Si8C7Ge in F-43m, neutral C vacancy defect (site 2 of 2), 64-atom cell, chemical potentials of the pure elements / TPSS (remark: doubtful: it includes the strain energy of another functional's geometry) / E_form: 4.77 eV